cubic Y2O3, Al_{Y}, charge -1, spin 1/2, on the Y site with 6 O at a mean 2.28 Å, about C1 symmetry, nucleus: Y with 6 O at 2.22 to 2.47 Å, with the most spin by HSE06 (remark: hardly checked against measurements for such a metal; the orbital term is left out, and may be large; the isotropic part lacks core polarization) -> ⁸⁹Y isotropic hyperfine coupling constant -60.3 MHz, axial component b of the ⁸⁹Y hyperfine tensor (where A∥ = a + 2b) -3.11 MHz
hexagonal La2O3, (Zr_{La}–Y_{La}) defect complex, charge 0, spin 1/2, about Cs symmetry, nucleus: Y with 6 O at 2.25 to 2.41 Å, part of the defect, 3.95 Å from the atom with the most spin by DD-PBE0 on HSE06 geometries (remark: this charge is never the stable one; the isotropic part lacks core polarization) -> ⁸⁹Y isotropic hyperfine coupling constant -6.34 MHz, axial component b of the ⁸⁹Y hyperfine tensor (where A∥ = a + 2b) -0.25 MHz
wurtzite AlN in P63mc, (Y_{Al}–Hf_{Al}) defect complex, charge 0, spin 1/2, about C1 symmetry, nucleus: Y with 5 N at 2.16 to 2.99 Å, part of the defect, 3.1 Å from the atom with the most spin by HSE06 (remark: hardly checked against measurements for such a metal; the isotropic part lacks core polarization) -> ⁸⁹Y isotropic hyperfine coupling constant -25.0 MHz, axial component b of the ⁸⁹Y hyperfine tensor (where A∥ = a + 2b) -11.0 MHz
monoclinic ZrO2 in P21/c, Ti on Zr's site next to Y on Zr's site, charge 0, spin 1/2, about C1 symmetry, nucleus: Y with 7 O at 2.16 to 2.47 Å, part of the defect, 4.61 Å from the atom with the most spin by DD-PBE0 on HSE06 geometries (remark: a lower, rearranged state exists; the isotropic part lacks core polarization) -> ⁸⁹Y isotropic hyperfine coupling constant -4.85 MHz, axial component b of the ⁸⁹Y hyperfine tensor (where A∥ = a + 2b) -1.15 MHz
α-quartz GeO2 in P3121, Y_{Ge}, charge +1, spin 1, about C1 symmetry, nucleus: Y with 7 O at 2.01 to 2.87 Å, part of the defect, 3.27 Å from the atom with the most spin by DD-PBE0 on HSE06 geometries (remark: a lower, rearranged state exists; the ground state is unsure; the isotropic part lacks core polarization) -> ⁸⁹Y isotropic hyperfine coupling constant 2.81 MHz, axial component b of the ⁸⁹Y hyperfine tensor (where A∥ = a + 2b) 0.07 MHz
ordered Hf0.5Zr0.5O2 in Pc, (Y_{Hf}–Ga_{Hf}) defect complex, polar orthorhombic phase, Hf and Zr in alternate (001) planes, charge -1, spin 1/2, about C1 symmetry, nucleus: Y with 7 O at 2.15 to 2.52 Å, part of the defect, 2.52 Å from the atom with the most spin by DD-PBE0 on HSE06 geometries (remark: a lower, rearranged state exists; the isotropic part lacks core polarization) -> ⁸⁹Y isotropic hyperfine coupling constant -0.38 MHz, axial component b of the ⁸⁹Y hyperfine tensor (where A∥ = a + 2b) -1.18 MHz
alpha-Al2O3 in R-3c, Y on Al's site next to Y on Al's site, charge +2, spin 1, about C1 symmetry, nucleus: Y with 9 O at 2.04 to 2.91 Å, part of the defect, 6.14 Å from the atom with the most spin by HSE06 (remark: the isotropic part lacks core polarization) -> ⁸⁹Y isotropic hyperfine coupling constant 3.54 MHz, axial component b of the ⁸⁹Y hyperfine tensor (where A∥ = a + 2b) -0.48 MHz
tetragonal HfSiO4 in I41/amd, (Y_{Hf}–P_{Si}) defect complex, charge +1, spin 1/2, about Cs symmetry, nucleus: Y with 8 O at 2.19 to 2.48 Å, part of the defect, 2.48 Å from the atom with the most spin by r2SCAN on HSE06 geometries (remark: the isotropic part lacks core polarization) -> ⁸⁹Y isotropic hyperfine coupling constant 2.15 MHz, axial component b of the ⁸⁹Y hyperfine tensor (where A∥ = a + 2b) 0.07 MHz
orthorhombic HfO2 in Pca21, (Y_{Hf}–La_{Hf}) defect complex, charge -1, spin 1/2, about C1 symmetry, nucleus: Y with 7 O at 2.14 to 2.40 Å, part of the defect, 2.23 Å from the atom with the most spin by DD-PBE0 on HSE06 geometries (remark: this charge is never the stable one; the electron may be partly the host's own; the isotropic part lacks core polarization) -> ⁸⁹Y isotropic hyperfine coupling constant 7.42 MHz, axial component b of the ⁸⁹Y hyperfine tensor (where A∥ = a + 2b) -0.53 MHz